DFT results

Sr3TiFe2O9 in P4/mmm, -0.8% uniaxial strain along [110] / HSE06 hybrid DFT / calculated band gap 0.00 eV
Sr2CuO2I in R-3m / SevenNet-l3i5 (machine-learned potential) / bulk modulus 46 GPa